{"formula": "NiAuZn₃", "sg": "#11", "xc": "vdW-DF-C09", "remark": "doubtful: it includes the strain energy of another functional's geometry", "formation energy [eV/atom]": -0.19}
{"formula": "PbSO", "sg": "#198", "xc": "SevenNet-0 (machine-learned potential)", "formation energy [eV/atom]": -0.27}
{"formula": "RbAuS₂", "sg": "#127", "xc": "r²SCAN", "formation energy [eV/atom]": -0.72}
{"formula": "Bi₃Te₂Se₂", "sg": "#12", "xc": "MS-B86bl", "remark": "doubtful: it includes the strain energy of another functional's geometry", "formation energy [eV/atom]": -0.19}